| Formula | Symmetry | Case | Method | Remark | Result |
|---|---|---|---|---|---|
| ScZn2Al | P4/mmm | - | OFR2 | - | energy of formation -0.34 eV/atom |
| Pb4GeSe2Te3 | R3m | - | r2SCAN0 | - | calculated smallest direct gap 1.567 eV |
| Pb3MgSe2Te2 | R3m | +2% biaxial strain in the (10-10) plane, other dimensions held | SevenNet-0 (machine-learned potential) | without LO-TO splitting | top optical phonon 195 cm-1 |
| RbTaF6 | Fm-3m | +2% uniaxial strain along [001] | SG4 | - | lowest optical phonon at the zone centre (negative if imaginary) 19.61 cm⁻¹; mean electronic relative permittivity 1.674; long-wavelength refractive index (mean over directions) 1.294; birefringence (extraordinary less ordinary index) -0.003 |
| Ti2Cu3Ga | P4/mmm | on the lattice of Ti2Ru3Ga | hybrid DFT (HSE06) | doubtful | density of states within about 0.2 eV of the Fermi level 0.380 states/eV per atom |
| TlSbF4 | C2 | - | DFT (PBEsol) | - | elastic Debye temperature 120.4 K |
| SnCoGe | F-43m | - | PET-OMAD-S (machine-learned potential) | - | volume 16.8 Å³/atom |
| Ba2IrO4 | I4/mmm | - | DFT (PBEsol) | without LO-TO splitting | top optical phonon 593 cm-1 |
| MgZn7SSe7 | P3m1 | - | DFT (r2SCAN) | - | density 4.863 g/cm³; mean distance to the nearest neighbour 2.439 Å; lattice constant a 3.998 Å; lattice constant c 26.32 Å; mean distance from the Zn site to its 4 nearest neighbours 2.445 Å |
| Au2MgZn | P4/mmm | on the lattice of Au2AgZn | DFT (PBEsol) | doubtful | mean Fermi velocity 11.25 10⁵ m/s |
| In6P2As3Sb | P-4m2 | - | r2SCAN+D3(BJ)-ATM+SOC | - | volume 28.2 Å³/atom |
| Ag2AlAsS4 | P1 | - | DFT (PBEsol) | - | lattice constant a 5.024 Å; lattice constant b 5.965 Å; lattice constant c 6.431 Å; density 4.428 g/cm³; mean distance to the nearest neighbour 2.324 Å; shortest distance from S to its first shell of neighbours 2.201 Å |
| InGaAlN3 | P6_3mc | - | r2SCAN+D4 | doubtful: it includes the strain energy of another functional's geometry | energy of formation -0.75 eV/atom |
| CaRhCoP2 | I-4m2 | - | MACE-MPA-0 (machine-learned potential) | - | bulk modulus 107 GPa |
| ZrCu2Zn | Fm-3m | - | rSCAN | - | density of states within about 0.2 eV of the Fermi level 0.305 states/eV per atom; mean Fermi velocity 5.933 10⁵ m/s |
| Na3LuBr6 | R3 | - | PBEsol+D3 | - | calculated smallest direct gap 4.635 eV |
| YCuZn4 | R3m | - | SevenNet-l3i5 (machine-learned potential) | doubtful: the cell is unstable against strain in DFT | elastic constant C11 69.88 GPa; elastic constant C12 80.58 GPa; elastic constant C13 62.00 GPa; elastic constant C33 110.3 GPa; elastic constant C44 3.47 GPa |
| Al5NAs2PSb | Cm | - | hybrid DFT (HSE06) | - | volume 20.3 Å³/atom |
| Rb2ZrF6 | Fm-3m | - | PET-MAD-S 1.6 (machine-learned potential) | - | lowest optical phonon at the zone centre (negative if imaginary) -59.25 cm⁻¹ |
| BaCaPdO4 | P2/m | - | DFT (r2SCAN) | doubtful | hole mass (harmonic mean over directions) 1.319 m_e |
| Ag3PS4 | Pmn2_1 | +1.5% biaxial strain in the (001) plane, other dimensions held | DFT (PBEsol) | without LO-TO splitting | top optical phonon 506 cm-1 |
| Sn3Si7 | I-4m2 | - | DFT (PBEsol) | - | volume 23.8 Å³/atom |
| TaMoRuPt | Ama2 | - | SevenNet-0 (machine-learned potential) | - | energy of formation -0.33 eV/atom |
| CsLuS2O8 | P-3m1 | - | DFT (r2SCAN) | - | static permittivity 6.1 |
| MgLaRh4 | F-43m | - | DFT (r2SCAN) | - | phonon-limited resistivity at 300 K 50.9 μΩ cm |
| Ni2CuGa | P4/mmm | - | HSEsol | - | calculated band gap 0.00 eV |
| D022 TaAl3 | I4/mmm | - | DFT (PBEsol) | without LO-TO splitting | top optical phonon 360 cm-1 |
| HfMo2N2 | Immm | - | hybrid DFT (HSE06) | - | volume 11.8 Å³/atom |
| GaAsO4 | F-43m | - | HSE06+BSE | - | binding energy of the lowest direct exciton 1.420 eV; refractive index at 589 nm with excitons 1.588 |
| Zr3S2Se4 | R3 | at 0.5 GPa | rVV10 | - | lowest optical phonon at the zone centre (negative if imaginary) 61.18 cm⁻¹ |
| VN2S6 | R3 | +1.5% biaxial strain in the (0001) plane | r2SCAN+D3(BJ) | - | volume 17.7 Å³/atom |
| CuAlCOCl4 | P-1 | +1% uniaxial strain along [100] | r2SCAN+D4 | doubtful: the cell may not be fully relaxed | calculated smallest direct gap 4.067 eV |